Computed values

## Sc<sub>3</sub>Zn<sub>3</sub>O (331) surface (space group #227)
r²SCAN results
surface energy γ: 1.63 J m-2

## LiTa<sub>6</sub>O<sub>15</sub> (space group #26)
r²SCAN results
remark: with most of the surface rearranged
elongation ratio of the Wulff shape: 1.43
flatness of the equilibrium crystal habit: 1.115
area fraction of the dominant facet family in the Wulff shape: 47 %
average surface energy of the equilibrium crystal shape: 0.96 J m-2
E<sub>f</sub> of a 5 nm nanoparticle: -2.836 eV per atom

## D024 TiPd3 (space group P63/mmc)
r²SCAN results
net spin moment: 0.00 Bohr magnetons per atom

## D022 titanium trialuminide, interstitial He
r²SCAN results
He binding energy (one added atom): -3.49 eV
V(host + one He atom) − V(host): 8.4 Å³
change in the cell's net magnetic moment due to a single helium interstitial: 0.00 μ_B

## RbAlSiO4 (space group Pnma), (100) surface
r²SCAN results
surface energy γ: 1.14 J m-2

## Hf<sub>15</sub>ZrC<sub>8</sub>N<sub>8</sub> (101) surface (space group #1)
r²SCAN results
surface energy γ: 2.73 J m-2

## WIr4 (space group R-3m), (0001) surface, slab: large
RPBE results
adsorption energy of CO calculated with the RPBE functional: -1.82 eV

## CdInPSe (space group R3m)
HSE results
theoretical smallest direct band-gap energy E<sub>g</sub>,dir: 1.36 eV

## Ta<sub>2</sub>Ga (112) surface (space group #140)
r²SCAN results
surface energy γ: 2.45 J m-2

## zirconium silicon sulfide (001) surface (space group #129)
r²SCAN+rVV10 results
work function φ: 4.81 eV

## ZrZnGe<sub>2</sub> (space group #129)
r²SCAN results
elastic shear modulus: 73 GPa
Young modulus: 180 GPa

## In<sub>3</sub>GaN<sub>4</sub> (space group #8)
r²SCAN results
net spin moment: 0.00 Bohr magnetons per atom

## K<sub>5</sub>AuP<sub>2</sub> (space group #194)
r²SCAN+rVV10 results
heat of formation: -0.49 eV per atom

## HfSnS3 (space group Pnma), (103) surface
r²SCAN+rVV10 results
surface energy γ: 0.30 J m-2

## Ag<sub>2</sub>HgSiS<sub>4</sub> (space group #121)
an optimally tuned hybrid (PBE-based, with a spin-orbit correction) results
theoretical E<sub>g</sub>,dir − E<sub>g</sub>,fund (OT hybrid functional): 0.15 eV

## AgZn2InPo4 (space group I-42m)
HSE results
remark: without spin-orbit coupling
theoretical band gap E<sub>g</sub>: 0.08 eV

## Heusler Zr<sub>2</sub>TiAl
r²SCAN results
crystallographic density D<sub>x</sub>: 5.30 g/cm³
signed distance to the hull of all other phases (positive above): 69 meV/atom
energy of cohesion: 5.15 eV per atom
total DOS at the Fermi energy: 0.76 per eV per atom

## Pm3Si5 (space group Fdd2)
a learned potential, on slabs that it relaxed and DFT didn't results
weighted surface energy ⟨γ⟩ from the Wulff construction (slabs optimised with an ML potential, not with DFT): 1.27 J m-2
percentage area of the dominant form in the equilibrium habit, from slabs optimised with a machine-learned interatomic potential and not DFT: 35 %
equilibrium morphology flatness from MLFF-optimised slabs without DFT re-optimisation: 1.13
equilibrium crystal shape (ECS) elongation from MLFF-relaxed slabs without DFT relaxation: 1
equilibrium morphology sphericity (slabs optimised by ML potential, not by DFT): 0.96

## Sc<sub>10</sub>Tl<sub>3</sub>Sb<sub>3</sub> (space group #189)
r²SCAN+rVV10 results
bulk modulus: 79 GPa

## umangite (Cu<sub>3</sub>Se<sub>2</sub>)
r²SCAN results
crystallographic density D<sub>x</sub>: 6.69 g/cm³
signed distance to the hull of all other phases (positive above): -30 meV/atom
energy of cohesion: 3.54 eV per atom
total DOS at the Fermi energy: 0.78 per eV per atom
measured: density 6.604 g/cm³ (umangite, tetragonal, 298 K, natural mineral)

## GdBiSe<sub>3</sub> (space group #62)
r²SCAN+rVV10 results
DOS effective mass of electrons m<sub>de</sub>: 2.48 m_0
hole density-of-states effective mass: 1.49 m_0
smallest vertical gap to the next band up among states near the conduction band edge: 0.00 eV
minimum directional electron effective mass: 1.04 m_0
maximum directional electron effective mass: 1.51 m_0
energy separation between the CBM and the opposite-spin conduction band edge: 0.00 eV

## Sm<sub>2</sub>Cr<sub>2</sub>C<sub>3</sub> (space group #12)
r²SCAN results
crystallographic density D<sub>x</sub>: 7.40 g/cm³
signed distance to the hull of all other phases (positive above): 10 meV/atom
total DOS at the Fermi energy: 0.49 per eV per atom

## Na<sub>4</sub>CoO<sub>3</sub> (space group #9)
r²SCAN+rVV10 results
elastic shear modulus: 22 GPa
Young modulus: 57 GPa

## Ba4Pd3 (space group I-43d)
r²SCAN results
heat of formation: -0.51 eV per atom

## Al4SiC4 (space group P63mc)
r²SCAN results
crystallographic density D<sub>x</sub>: 3.04 g/cm³
signed distance to the hull of all other phases (positive above): 51 meV/atom
energy of cohesion: 5.69 eV per atom
measured: density 3.03 g/cm³ (hexagonal)

## ScTi<sub>5</sub>N<sub>6</sub> (space group #12)
r²SCAN+rVV10 results
elastic shear modulus: 199 GPa
Young modulus: 485 GPa

## LiBaN (201) surface (space group #62)
r²SCAN results
surface energy γ: 0.52 J m-2

## Fe3Pd4 (space group C2/m), (31-1) surface
r²SCAN results
work function φ: 4.68 eV

## Cu<sub>2</sub>MgSiSeS<sub>3</sub> (space group #31)
r²SCAN results
elastic shear modulus: 29 GPa
Young modulus: 77 GPa

## NaAg7Cd4Si4Te8Se8 (space group P1)
r²SCAN+rVV10 results
bulk modulus: 39 GPa

## NiGe2 (space group Cmce)
revTPSS results
net spin moment: 0.00 Bohr magnetons per atom

## MgGa<sub>2</sub>GeN<sub>4</sub> (space group #31)
a search for surface states (r²SCAN) results
theoretical portion of the bandgap spanned by surface states: 0.30 eV
theoretical extension of filled surface states into the gap from the valence band edge: 0.15 eV
theoretical extent of unoccupied surface states into the band gap: 0.15 eV